With r2SCAN ΔSCF, we obtain for Be on Ga's site next to Zr on Ga's site in beta-Ga2O3 [C2/m] (charge 0, on the Ga site with 4 O at 1.84 to 1.87 Å and the Ga site with 6 O at 1.94 to 2.08 Å, atom: Zr with 6 O at 1.97 to 2.30 Å, part of the defect) (remark: such values missed their lab check, which had only other elements) a core-level Zr 3d binding-energy shift (relative to Zr on Ga's site at charge +1) of -0.52 eV, an initial-state part of the Zr 3d shift (relative to Zr on Ga's site at charge +1) of -0.51 eV and a final-state (screening) part of the Zr 3d shift (relative to Zr on Ga's site at charge +1) of -0.01 eV.
With hybrid DFT (HSE06), we obtain for the (V_O + F) complex near the SiO2/Si0.75Ge0.25(001) interface with Si0.75Ge0.25 coherently strained to Si (depth in a-SiO2 = 5.6 Å, relative to interface 1) (remark: one site in one model) a net spin moment (charge state +1) of 0.00 μB, a length of the F atom's shortest bond, to Si (charge state +1) of 1.764 Å and an intrinsic atomic orbital (IAO) charge of the F atom (charge state +1) of -0.46 e.
Calculations on a single absorbed water molecule (intact H₂O or 2 OH) in bulk amorphous Ga-Zn oxide, Ga:Zn = 2:1 (averaged over void-adjacent sites, E_F at the CBM, relative to H₂O(g)) with DD-PBE0 (remark: a learned potential made the glass; not checked against measurements, and a related check on crystals missed; without dispersion) yield a formation energy (charge 0, as two hydroxyls) of -0.76 eV and a formation energy (charge 0, as a whole molecule) of -0.51 eV.
With r2SCAN with HSE06 band edges, we obtain for interstitial Zn in ZrSiO4 [I41/amd] (in the growth that favours it most, with chemical potentials relative to the elements of 0 eV for Zn) (remark: a lower state may be missing; not checked against measurements) a formation energy with Fermi level at valence band top (charge +2) of -4.19 eV, a formation energy with Fermi level at valence band top (charge +1) of 0.91 eV, a formation energy with Fermi level at valence band top (charge 0) of 6.03 eV and a formation energy with Fermi level in mid gap of 2.26 eV.